DFT results

1. BiInTi in Ima2: r²SCAN magnitude of CQ(In) 542 MHz, highest pure quadrupole resonance frequency of indium 89.5 MHz, EFG Vzz (Bi) -44.5 ×10²¹ V/m², EFG asymmetry parameter η at the Bi site 0.18, magnitude of CQ(Bi) 454 MHz, highest pure quadrupole resonance frequency of bismuth 75.4 MHz
2. Bi2VHf4 in I4/mcm: r²SCAN magnitude of CQ(V) 2.75 MHz, highest pure quadrupole resonance frequency of vanadium 0.589 MHz, EFG Vzz (Bi) 31.4 ×10²¹ V/m², EFG asymmetry parameter η at the Bi site 0.43, magnitude of CQ(Bi) 320 MHz, highest pure quadrupole resonance frequency of bismuth 52.6 MHz
3. InScMgS4 in Imma: r²SCAN magnitude of CQ(Sc) 4.18 MHz, highest pure quadrupole resonance frequency of scandium 0.871 MHz, EFG Vzz (In) -3.38 ×10²¹ V/m², EFG asymmetry parameter η at the In site 0.91, magnitude of CQ(In) 63.1 MHz, highest pure quadrupole resonance frequency of indium 9.78 MHz
4. Au2Cs2GeS4 in Fddd: r²SCAN+rVV10 magnitude of CQ(Ge) 5.99 MHz, highest pure quadrupole resonance frequency of germanium 0.995 MHz, EFG Vzz (S) -14.1 ×10²¹ V/m², EFG asymmetry parameter η at the S site 0.80, magnitude of CQ(S) 23.7 MHz, highest pure quadrupole resonance frequency of sulfur 13.0 MHz
5. Al3Ni2V in P4/mmm: r²SCAN magnitude of CQ(Ni) 6.06 MHz, highest pure quadrupole resonance frequency of nickel 3.03 MHz
6. AlMoMn2 in P4/mmm: r²SCAN magnitude of CQ(Mo) 2.03 MHz, highest pure quadrupole resonance frequency of molybdenum 0.609 MHz, EFG Vzz (Al) -1.86 ×10²¹ V/m², EFG asymmetry parameter η at the Al site 0.00, magnitude of CQ(Al) 6.58 MHz, highest pure quadrupole resonance frequency of aluminum 1.97 MHz
7. NpNa2K2S4 in C2/m: r²SCAN+rVV10 magnitude of CQ(Na) 2.20 MHz, highest pure quadrupole resonance frequency of sodium 1.23 MHz
8. GaRh2Ta2Sb in I-42d: r²SCAN magnitude of CQ(Sb) 21.7 MHz, highest pure quadrupole resonance frequency of antimony 6.52 MHz
9. CoFeYP2 in I-4m2: r²SCAN magnitude of CQ(Co) 15.7 MHz, highest pure quadrupole resonance frequency of cobalt 3.36 MHz, EFG Vzz (P) 5.75 ×10²¹ V/m², EFG asymmetry parameter η at the P site 0.05
10. Bi2CrY6 in P-62m: r²SCAN+rVV10 magnitude of CQ(Bi) 0.410 MHz, highest pure quadrupole resonance frequency of bismuth 0.068 MHz
11. GaZnAg2Ca in Imm2: r²SCAN magnitude of CQ(Zn) 7.26 MHz, highest pure quadrupole resonance frequency of zinc 1.93 MHz, EFG Vzz (Ga) -3.37 ×10²¹ V/m², EFG asymmetry parameter η at the Ga site 0.69, magnitude of CQ(Ga) 14.0 MHz, highest pure quadrupole resonance frequency of gallium 7.51 MHz
12. Cu2Pd4B in C2/m: r²SCAN magnitude of CQ(B) 0.299 MHz, highest pure quadrupole resonance frequency of boron 0.149 MHz
13. ZnCuTi in P-6m2: r²SCAN magnitude of CQ(Cu) 11.7 MHz, highest pure quadrupole resonance frequency of copper 5.84 MHz, EFG Vzz (Zn) 6.42 ×10²¹ V/m², EFG asymmetry parameter η at the Zn site 0.00, magnitude of CQ(Zn) 18.9 MHz, highest pure quadrupole resonance frequency of zinc 5.68 MHz
14. InCu5Ba in I-4m2: r²SCAN magnitude of CQ(In) 12.1 MHz, highest pure quadrupole resonance frequency of indium 2.02 MHz
15. In2CuNaTe4 in I-4: r²SCAN+rVV10 magnitude of CQ(Cu) 6.59 MHz, highest pure quadrupole resonance frequency of copper 3.30 MHz, EFG Vzz (Te) -38.4 ×10²¹ V/m², EFG asymmetry parameter η at the Te site 0.49
16. PdRb2CsF6 in P21/c: r²SCAN magnitude of CQ(Rb) 13.9 MHz, highest pure quadrupole resonance frequency of rubidium 7.24 MHz